Calculated properties

When an O atom (bonded to 2 In and 2 Ga; to 3 In and 1 Ga without the defect; 3.01 Å from the defect) at an O vacancy holding one H (charge -1; as H on metal; the missing O was bonded to 2 In, 1 Ga and 1 Zn; nearest metals Zn at 1.6 Å, In at 2.0 Å, In at 2.7 Å, Ga at 3.3 Å and Zn at 3.4 Å) in low-density non-crystalline InGaZnO$_{4}$ (mass density 5.53 g/cm³) is calculated with LAK on r²SCAN geometries (remark: such values missed their lab check; a learned potential made the glass; metals trap two of the electrons, and in HSE06 such forms are almost never as stable as charge +1; includes a lasting rearrangement of the glass), the C_Q(¹⁷O) is -3.63 MHz.